{"formula": "cubic YScAgZn", "sg": "F-43m", "xc": "DFT (r2SCAN)", "remark": "metallic, and in good metals electrons carry most of the heat", "ratio of bulk to shear moduli (K/G)": 2.47, "longitudinal speed of sound [km s⁻¹]": 4.43, "transverse acoustic velocity [km s⁻¹]": 2.27, "mean acoustic wave velocity [km s⁻¹]": 2.54, "Debye temperature (ΘD) [K]": 273, "amorphous limit of the lattice thermal conductivity [W/mK]": 0.65}
{"formula": "Cu2Au8Al", "sg": "C2/m", "xc": "DFT (r2SCAN)", "remark": "metallic, and in good metals electrons carry most of the heat", "ratio of bulk to shear moduli (K/G)": 6.34, "longitudinal speed of sound [km s⁻¹]": 3.36, "transverse acoustic velocity [km s⁻¹]": 1.21, "mean acoustic wave velocity [km s⁻¹]": 1.38, "Debye temperature (ΘD) [K]": 162, "amorphous limit of the lattice thermal conductivity [W/mK]": 0.50}
{"formula": "monoclinic SrBiO₃", "sg": "C2/c", "xc": "DFT (r2SCAN)", "ratio of bulk to shear moduli (K/G)": 2.29, "longitudinal speed of sound [km s⁻¹]": 5.02, "transverse acoustic velocity [km s⁻¹]": 2.64, "mean acoustic wave velocity [km s⁻¹]": 2.95, "Debye temperature (ΘD) [K]": 351, "amorphous limit of the lattice thermal conductivity [W/mK]": 0.92}
{"formula": "triclinic RbSbS₂", "sg": "P-1", "xc": "r²SCAN+rVV10", "ratio of bulk to shear moduli (K/G)": 1.80, "longitudinal speed of sound [km s⁻¹]": 3.12, "transverse acoustic velocity [km s⁻¹]": 1.76, "mean acoustic wave velocity [km s⁻¹]": 1.96, "Debye temperature (ΘD) [K]": 190, "amorphous limit of the lattice thermal conductivity [W/mK]": 0.39}
{"formula": "tetragonal Cd₂SnGeAs₄", "sg": "I-4", "xc": "r²SCAN+rVV10", "ratio of bulk to shear moduli (K/G)": 2.19, "longitudinal speed of sound [km s⁻¹]": 4.17, "transverse acoustic velocity [km s⁻¹]": 2.22, "mean acoustic wave velocity [km s⁻¹]": 2.48, "Debye temperature (ΘD) [K]": 248, "amorphous limit of the lattice thermal conductivity [W/mK]": 0.54}
{"formula": "monoclinic Li₄Ca₂MgSi₂N₆", "sg": "C2/m", "xc": "DFT (r2SCAN)", "ratio of bulk to shear moduli (K/G)": 1.21, "longitudinal speed of sound [km s⁻¹]": 9.00, "transverse acoustic velocity [km s⁻¹]": 5.65, "mean acoustic wave velocity [km s⁻¹]": 6.22, "Debye temperature (ΘD) [K]": 841, "amorphous limit of the lattice thermal conductivity [W/mK]": 2.3}
{"formula": "cubic DyCu₄In", "sg": "F-43m", "xc": "DFT (r2SCAN)", "remark": "metallic, and in good metals electrons carry most of the heat", "ratio of bulk to shear moduli (K/G)": 2.00, "longitudinal speed of sound [km s⁻¹]": 4.52, "transverse acoustic velocity [km s⁻¹]": 2.48, "mean acoustic wave velocity [km s⁻¹]": 2.76, "Debye temperature (ΘD) [K]": 331, "amorphous limit of the lattice thermal conductivity [W/mK]": 0.85}
{"formula": "tetragonal CuMn₂InSe₄", "sg": "I-42m", "xc": "r²SCAN+rVV10", "ratio of bulk to shear moduli (K/G)": 3.30, "longitudinal speed of sound [km s⁻¹]": 4.00, "transverse acoustic velocity [km s⁻¹]": 1.86, "mean acoustic wave velocity [km s⁻¹]": 2.10, "Debye temperature (ΘD) [K]": 215, "amorphous limit of the lattice thermal conductivity [W/mK]": 0.51}